First-principles data

With PBEsol+DMFT, we obtain for Ga3 Ti5 (I4/mcm, #140) a largest lasting magnetic moment of any d shell in the paramagnetic regime of 0.364 μB, a maximum short-time (τ = 0) d-shell moment of 1.666 μB and a QP mass enhancement of 1.331.

With DFT-HSE06, we obtain for a neutral silver monovacancy (VAg) in Ag2 Au9 Pd1 (P4/mmm, #123) (24-atom cell, from the pure elements) (remark: doubtful: it includes the strain energy of another functional's geometry) an energy of formation of 0.76 eV.

Calculations on the (001) facet of O2 Sn1 (Fd-3m, #227) (4.5 Å film) with HSE06@PBE yield an IP of 7.60 eV. When O2 Sn1 (P42/mnm) is measured, the ionisation energy is 7.9 eV.

Calculations on a neutral F interstitial in KNa2P (Pmmn) (32-atom cell, from the pure elements) with DFT-PBEsol (remark: doubtful) yield an energy of formation of -4.08 eV.

Calculations on an iron dopant on a copper site (FeCu) in Cd1 Cu2 S4 Si1 (Pmn2_1, #31) (1 in 8) with TM (remark: doubtful: it includes the strain energy of another functional's geometry) yield a substitutional energy of 0.77 eV.

Calculations on the (101) surface of Ta4MnSi (P4/mcc) (3.9 Å film) with PBEsol+DMFT yield a calculated band gap of 0.00 eV.

With DFT-PBEsol, we obtain for As5 B1 Ga2 In2 (Cm, #8) a bulk modulus B0 of 69 GPa.

Calculations on the (11-20) facet of Cu2 Hf1 (P6/mmm, #191) (10.6 Å film) with vdW-DF3-opt2 yield an electronic density of states near the Fermi level (within about 0.2 eV) of 0.807 states/eV per atom.

With DFT-PBEsol, we obtain for an yttrium dopant on a lutetium site (YLu) in Cu1 Lu1 Si1 (P6_3/mmc, #194) (1 in 8) an electronic density of states near the Fermi level (within about 0.4 eV) of 0.398 states/eV per atom.

With DFT-r2SCAN, we obtain for the (100) facet of Th1 Zn4 (I4/mmm, #139) (4.2 Å film) (remark: doubtful) an electronic density of states near the Fermi level (within about 0.2 eV) of 0.651 states/eV per atom.

With DFT-PBEsol, we obtain for a (101)-oriented film of Ag1 Cu5 Pt4 (about 8 Å thick ({501} on the underlying tetragonal axes)) an electronic density of states near the Fermi level (within about 0.2 eV) of 0.804 states/eV per atom.

Calculations on the (100) facet of Bi1 Mg8 (I4/mmm, #139) (19.4 Å film) with WC (remark: doubtful: it includes the strain energy of another functional's geometry) yield a γ_surf of 0.83 J/m².

With HISS, we obtain for the (100) facet of Rh2O3(II)-type Ga2O3 (14.7 Å film) (remark: doubtful: it includes the strain energy of another functional's geometry) a γ_surf of 1.29 J/m².

Calculations on an indium dopant on a zinc site (InZn) in Ni4 U1 Zn1 (F-43m, #216) (1 in 4) with MS-PBEl (remark: doubtful: it includes the strain energy of another functional's geometry) yield a substitutional energy of 0.34 eV.

Calculations on the (001) surface of La4GeSb (P21/m) (8.6 Å film) with DFT-HSE06 (remark: doubtful: it includes the strain energy of another functional's geometry) yield a γ_surf of 0.89 J/m².

With SG4, we obtain for pyrite-type PdSe2 a calculated occupied-unoccupied gap of 0.000 eV.

With SevenNet-0 (machine-learned potential), we obtain for Al3 Mn2 Si2 (Cm, #8) (remark: without LO-TO splitting) a highest-frequency Γ mode without LO–TO splitting of 490 cm^-1.

With vdW-DF-C09, we obtain for the (100) facet of Hg1 S2 Tl4 (P-1, #2) (11.6 Å film) a calculated band gap of 1.13 eV.

With DFT-HSE06, we obtain for a (100)-oriented film of Cu1 In2 Pd8 (about 13 Å thick (on the ordered crystal's own axes), with Ag for the outermost In) (remark: doubtful) a WF of 4.53 eV.

Calculations on the (10-10) surface of Zr3CoAl3Sn2 (P-62m) (12.1 Å film) with MACE-MPA-0 (machine-learned potential) yield a γ_surf of 1.20 J/m².

With MACE-MPA-0 (machine-learned potential), we obtain for B2 Li2 S3 Se1 (C2, #5) an arithmetic mean of the Voigt and Reuss shear moduli of 34.50 GPa, an aggregate Young's modulus Y (VRH) of 88.86 GPa, a highest Γ-point phonon frequency of the simulation cell of 651.9 cm^-1, a ΔH_mix relative to LiBSe2 (I-42d) and LiBS2 (I-42d) of 6.852 meV atom⁻¹, a Poisson's ratio (Hill) of 0.288 and a longitudinal sound speed in the polycrystalline material of 6.420 km/s.

Calculations on Cd2 Mg2 Se1 Te3 (C2, #5) with DFT-HSE06 yield a calculated band gap of 2.27 eV.

With PET-MAD-S 1.6 (machine-learned potential), we obtain for an antimony dopant on a lead site (SbPb) in C1 Pb1 Y3 (Pm-3m, #221) (1 in 8) a substitutional energy of -0.48 eV.

With vdW-DF, we obtain for an indium dopant on a tin site (InSn) in Ag2 Mg1 Sn1 (P4/mmm, #123) (1 in 8) (remark: doubtful: it includes the strain energy of another functional's geometry) a substitutional energy of -0.13 eV.

Calculations on Ag2 Pd1 (Pnma, #62) with DFT-r2SCAN yield an a-axis lattice constant of 7.747 Å, a unit-cell edge length b of 2.804 Å, a length of lattice vector c of 9.186 Å, a ρ of 10.72 g/cm^3, a mean NN distance of 2.770 Å and a shortest interatomic distance d_min of 2.763 Å.

With DFT-HSE06, we obtain for laurionite-type BaHOI a calculated maximum gap around the Fermi energy of 5.133 eV and a calculated occupied-unoccupied gap of 5.133 eV.

With HISS, we obtain for Br4 Co1 Rh3 Te4 (R3m, #160) an effective mass of electrons of 0.49 mₑ.

With DFT-PBEsol, we obtain for Ta substituting for Bi in rhombohedral Bi2Te3 (R-3m) (1 in 14) (remark: doubtful: the moment doesn't fit the electron count, so bands are partly filled on this k-mesh) a calculated maximum gap around the Fermi energy of 0.551 eV and a calculated occupied-unoccupied gap of 0.000 eV. As measured, undoped Bi2Te3 (trigonal, R-3m) has a band gap of 0.13 eV.

Calculations on the (11-20) surface of CsGeBiBr6 (P312) (14.5 Å film) with DFT-PBEsol yield a CBM depth below vacuum of 3.71 eV.

With DFT-r2SCAN, we obtain for Rh3 Sc1 Y2 (Cmmm, #65) a ΔEf of -0.93 eV per atom.

With DFT-PBEsol, we obtain for a chlorine dopant on an oxygen site (ClO) in eta-carbide-type Ti3Cu3O (1 in 4) an electronic density of states near the Fermi level (within about 0.4 eV) of 0.899 states/eV per atom.

Calculations on Ge1 Ir2 La1 Si1 (I2_12_12_1, #24) with PET-MAD-S 1.6 (machine-learned potential) yield a ΔEf of -0.99 eV per atom.